[PBEsol] trigonal RuCuCo in P3m1, no. 156: N(E) within ~0.2 eV of E_F = 0.964 states/eV per atom, spin polarization near E_F = -21.93 %, maximum spin magnetic moment on a single atom = 1.640 μB
[LDA] orthorhombic Ru4Pt in Immm, no. 71, same cell size and shape as Ru4Ni: N(E) within ~0.2 eV of E_F = 0.813 states/eV per atom